Simulation summary

formula	space group	theory	remark	result
2H-BaMnO₃	P6₃/mmc	DFT-LDA	not the ground state	net spin moment 0.6 μB per atom
TaInSe₂	P6̄m2	revPBE	-	enthalpy of formation -0.6 eV atom⁻¹